compound & symmetry & system & functional & remark & energy of substitution [eV] \\
\hline
TaNbMoCr & F-43m & Ag substituting for Mo, 1 in 8 & r2SCAN+SOC & doubtful: it includes the strain energy of another functional's geometry & 1.50 \\
6H-carborundum & P6$_{3}$mc & Li replacing Si (site 1 of 3), site fraction 1/24 & r2SCAN & - & 5.28 \\
cubic Zr$_{6}$AgIn & Pm$\bar{3}$ & Ga replacing In, site fraction 1/4 & SevenNet-0 (machine-learned potential) & - & -0.44 \\
monoclinic Na$_{2}$MnTiS$_{4}$ & P2/m & Ag replacing Mn, site fraction 1/4 & LDA & doubtful: it includes the strain energy of another functional's geometry & 1.56 \\
Zn7Al & Fm-3m & Ge substituting for Al, 1 in 4 & r2SCAN & - & 0.59 \\
tetragonal Co$_{2}$HfSi$_{2}$ & I4/mmm & Ga replacing Co, site fraction 1/10 & PBEsol & - & 1.91 \\
Pd7Ag5 & Pmm2 & Li substituting for Pd (site 1 of 5), 1 in 21 & r2SCAN & - & -0.78 \\
β-distrontium silicate & - & Be replacing Si, site fraction 1/4 & HSE06 & - & 6.27 \\